According to PET-OMat-S (machine-learned potential), Co5Ni4 [I4/mmm] has a shear modulus (Hill average) of 97.03 GPa, a Young's modulus (Hill average) of 247.0 GPa, an elastic constant C11 of 347.0 GPa, an elastic constant C12 of 56.21 GPa, an elastic constant C13 of 142.4 GPa and an elastic constant C33 of 255.5 GPa.

According to PET-MAD-S 1.6 (machine-learned potential), Mg3Hg3Se4Te2 [P3m1] has a volume of 30.2 Å³ per atom.

According to DFT-PBEsol, Ni3Si [Pm-3m, no. 221] (+2.4% shear strain between [110] and [001]) has a density of states within about 0.2 eV of the Fermi level of 0.552 states/eV per atom, a mean Fermi velocity of 1.505 10⁵ m/s, an energy relative to the unstrained cell of 2.769 meV/atom and a shear stress of 3.551 GPa.

According to PET-OMat-S (machine-learned potential), CsMnSb [P4/nmm, no. 129] has a volume of 35.7 Å³ per atom.